Relaxed structures from a DFT study of these cases:
- P in place of one Si atom 0.4 Å below the Sc-terminated ScSi(010) surface; axes c < a < b
- P in place of one Si atom 2.1 Å below the Sc-terminated ScSi(010) surface; axes c < a < b
- P in place of one Si atom 5.4 Å below the Sc-terminated ScSi(010) surface; axes c < a < b

They can include metastable forms, forms that only their symmetry keeps from distorting, and reference structures, such as a clean host or a free molecule. Many lattices were held, and may come from another functional. Learned potentials proposed many of the starting structures, and made any amorphous part.

A slab (1 P, 24 Sc and 23 Si atoms), relaxed in rev-vdW-DF2 with the first 16 atoms held:
48
Lattice="7.9506 0 0 -3.9753 7.3165 0 0 0 26.1" pbc="T T F"
Sc 1.988 2.744 5.5
Sc 5.963 2.744 5.5
Sc -1.988 6.402 5.5
Sc 1.988 6.402 5.5
Si 0 0.915 6.062
Si 3.975 0.915 6.062
Si 0 4.573 6.062
Si 3.975 4.573 6.062
Si 0 2.744 7.682
Si 3.975 2.744 7.682
Si 0 6.402 7.682
Si 3.975 6.402 7.682
Sc 1.988 0.915 8.244
Sc 5.963 0.915 8.244
Sc -1.988 4.573 8.244
Sc 1.988 4.573 8.244
Sc -0.001 2.744 10.427
Sc 3.974 2.744 10.427
Sc -0.001 6.403 10.429
Sc 3.974 6.403 10.429
Si 1.988 0.914 10.997
Si 5.961 0.914 10.997
Si -1.988 4.574 10.997
Si 1.985 4.574 10.997
Si 1.987 2.745 12.602
Si 5.962 2.745 12.602
Si -1.986 6.403 12.615
Si 1.983 6.403 12.615
Sc -0.001 0.913 13.165
Sc 3.974 0.907 13.179
Sc -0.001 4.582 13.179
Sc 3.974 4.576 13.165
Sc 1.986 2.747 15.364
Sc 5.961 2.747 15.364
Sc -2.02 6.406 15.394
Sc 2.017 6.406 15.394
Si 3.974 0.9 15.929
Si -0.002 0.964 15.867
Si 3.974 4.532 15.866
Si -0.001 4.596 15.928
Si 3.974 2.718 17.594
Si -0.001 2.778 17.594
Si -0.001 6.406 17.631
P 3.974 6.406 17.742
Sc 1.933 0.9 17.985
Sc 6.015 0.899 17.985
Sc -2.043 4.596 17.985
Sc 2.04 4.596 17.985

A slab (1 P, 24 Sc and 23 Si atoms), relaxed in rev-vdW-DF2 with the first 16 atoms held:
48
Lattice="7.9506 0 0 -3.9753 7.3165 0 0 0 26.1" pbc="T T F"
Sc 1.988 2.744 5.5
Sc 5.963 2.744 5.5
Sc -1.988 6.402 5.5
Sc 1.988 6.402 5.5
Si 0 0.915 6.062
Si 3.975 0.915 6.062
Si 0 4.573 6.062
Si 3.975 4.573 6.062
Si 0 2.744 7.682
Si 3.975 2.744 7.682
Si 0 6.402 7.682
Si 3.975 6.402 7.682
Sc 1.988 0.915 8.244
Sc 5.963 0.915 8.244
Sc -1.988 4.573 8.244
Sc 1.988 4.573 8.244
Sc -0.001 2.745 10.431
Sc 3.974 2.739 10.426
Sc -0.002 6.399 10.431
Sc 3.974 6.405 10.426
Si 1.986 0.914 10.999
Si 5.961 0.914 10.999
Si -1.993 4.572 10.995
Si 1.99 4.572 10.994
Si 1.99 2.743 12.61
Si 5.957 2.743 12.61
Si -1.993 6.401 12.609
Si 1.99 6.401 12.609
Sc -0.002 0.929 13.177
Sc 3.973 0.898 13.178
Sc -0.002 4.571 13.171
Sc 3.973 4.572 13.168
Sc 2.034 2.761 15.369
Sc 5.911 2.761 15.369
Sc -2.038 6.381 15.368
Sc 2.033 6.38 15.368
P 3.973 4.572 15.797
Si -0.003 0.937 15.922
Si 3.973 0.887 15.924
Si -0.003 4.57 15.907
Si -0.002 2.758 17.589
Si -0.002 6.379 17.589
Si 3.973 2.7 17.674
Si 3.973 6.435 17.663
Sc -2.036 4.569 17.942
Sc 2.031 4.569 17.942
Sc 1.985 0.91 17.998
Sc 5.961 0.91 17.998

A slab (1 P, 24 Sc and 23 Si atoms), relaxed in rev-vdW-DF2 with the first 16 atoms held:
48
Lattice="7.9506 0 0 -3.9753 7.3165 0 0 0 26.1" pbc="T T F"
Sc 1.988 2.744 5.5
Sc 5.963 2.744 5.5
Sc -1.988 6.402 5.5
Sc 1.988 6.402 5.5
Si 0 0.915 6.062
Si 3.975 0.915 6.062
Si 0 4.573 6.062
Si 3.975 4.573 6.062
Si 0 2.744 7.682
Si 3.975 2.744 7.682
Si 0 6.402 7.682
Si 3.975 6.402 7.682
Sc 1.988 0.915 8.244
Sc 5.963 0.915 8.244
Sc -1.988 4.573 8.244
Sc 1.988 4.573 8.244
Sc 0.015 2.745 10.433
Sc 3.958 2.745 10.433
Sc -0.002 6.403 10.429
Sc 3.973 6.403 10.429
Si 1.986 0.891 10.968
Si 5.961 0.923 10.993
Si -1.989 4.567 10.992
Si 1.986 4.599 10.967
P 1.986 2.745 12.646
Si 5.96 2.745 12.608
Si -1.99 6.386 12.61
Si 1.985 6.419 12.61
Sc 0.029 0.935 13.162
Sc 3.941 0.935 13.162
Sc 0.029 4.555 13.162
Sc 3.941 4.555 13.162
Sc 1.984 2.744 15.339
Sc 5.96 2.744 15.352
Sc -1.991 6.395 15.357
Sc 1.984 6.409 15.358
Si 0.001 0.915 15.901
Si 3.968 0.915 15.901
Si 0.001 4.572 15.902
Si 3.968 4.572 15.901
Si 0 2.744 17.576
Si 3.968 2.744 17.576
Si -0.004 6.402 17.576
Si 3.972 6.402 17.576
Sc 1.984 0.913 17.979
Sc 5.96 0.917 17.972
Sc -1.991 4.571 17.972
Sc 1.984 4.575 17.979
